Computed values

When rhombohedral CoNi2Cu2 [R3m, no. 160] (+0.5% isotropic strain within the (0001) plane) is calculated with PBE, the lattice parameter a is 2.520 Å, the length of lattice vector c is 30.98 Å, the ρ_calc is 8.869 g/cc, the average distance from each atom to its closest neighbor is 2.491 Å, the shortest Ni–X distance (X in the first shell) is 2.456 Å and the maximum distance from Ni to its first-shell neighbors is 2.533 Å. We ran HSE06 on thortveitite-type Mn2P2O7 (-0.5% isotropic strain within the (100) plane) and found that its max. atomic spin moment ms is 4.595 μ_B. We ran PET-OMat-S (machine-learned potential) on FeCo2Ni [P4/mmm] (remark: without LO-TO splitting) and found that its ω_max(Γ) is 275 cm⁻¹. We ran PBE+U on CsVW2O9 [Cccm] and found that its mean atomic volume is 14.1 Å3/atom. When trigonal ScBN2 [P3m1, no. 156] is calculated with r2SCAN (remark: doubtful), the average electron effective mass is 0.92 m_e. We ran PET-OMat-S (machine-learned potential) on ThGeSe [I4/mmm] (+2.4% uniaxial strain along [100]) and found that its strain energy is 5.770 meV per atom and its tension-positive uniaxial stress is 3.123 GPa. We ran rigid-ion Morse (force field) on orthorhombic Li2Sn2O5 [Ccc2, no. 37] (+1.5% uniaxial strain parallel to [010]) and found that its strain energy is 0.508 meV per atom and its tension-positive uniaxial stress is 0.706 GPa. We ran GFN1-xTB (tight binding) on rhombohedral GaAl4P5 [R3m, no. 160] (+2% isotropic strain within the (0001) plane) and found that its strain energy is 7.711 meV per atom and its ⟨σ∥⟩ (tension positive) is 2.787 GPa.